DFT results

According to DFT (PBE), Sc2In2AlN5 in C2/m (+0.75% uniaxial strain along [010]) has a conduction-band effective mass of 0.53 m_0.
According to DFT (r2SCAN), niobium oxide (Nb2O5) in P2/m ([010] axis strained uniaxially by -1%) (remark: doubtful) has a conduction-band effective mass of 0.77 m_0. When Nb2O5 (α) is measured, the electron mass is 4 m_e (oxygen-deficient, n-type, Seebeck effect).
According to DFT (LDA), MgHgZnTe3 in Imm2 (+1% uniaxial strain along [010]) has a conduction-band effective mass of 0.06 m_0.
According to DFT (r2SCAN), lutetium yttrium scandium oxide (LuYSc2O6) in P4/mmm has a conduction-band effective mass of 0.55 m_0.
According to revPBE, lead magnesium iron hydride (PbMgFeH6) in F-43m (under an applied pressure of 8 GPa) has a conduction-band effective mass of 0.81 m_0.
At the DFT (PBE) level, strontium lead titanium oxide (SrPbTi2O6) in P4/mmm (biaxial ε_∥ = +2%, (001) plane) (remark: doubtful) shows a conduction-band effective mass of 0.68 m_0.
According to DFT (PBE), polar orthorhombic HfO2 in Pca21 (biaxial ε_∥ = +1%, (001) plane) has a conduction-band effective mass of 1.94 m_0.
According to DFT (PBE), magnesium zirconium nitride (MgZrN2) in Ima2 has a conduction-band effective mass of 0.48 m_0.
According to DFT (r2SCAN), Na2Zn2CSe in P4mm has a conduction-band effective mass of 0.15 m_0.
At the DFT (PBEsol) level, magnesium zinc oxide (MgZnO2) in P3m1 (biaxial ε_∥ = -2.4%, (0001) plane) shows a conduction-band effective mass of 0.26 m_0.
According to LAK, hafnium titanium oxide (Hf3TiO8) in P2/m (under an applied pressure of 3 GPa) (remark: doubtful) has a conduction-band effective mass of 1.79 m_0.
According to mBJ, Ge3N4 in P31c has a conduction-band effective mass of 0.31 m_0.
According to revPBE, scandium indium nitride (Sc3InN4) in Cmmm ([001] axis strained uniaxially by +1%) has a conduction-band effective mass of 0.32 m_0.
At the DFT (PBEsol) level, SnSi3C4 in P-43m ([111] axis strained uniaxially by +0.8%) shows a conduction-band effective mass of 0.52 m_0.
According to DFT (r2SCAN), strontium zirconium tin oxide (Sr2ZrSnO6) in I4/m (biaxial ε_∥ = +1.5%, (001) plane) has a conduction-band effective mass of 0.52 m_0.
At the DFT (PBE) level, tin zirconium selenide (SnZrSe4) in I-4 ((001) in-plane biaxial strain of +3%, no out-of-plane cell relaxation) shows a conduction-band effective mass of 0.66 m_0.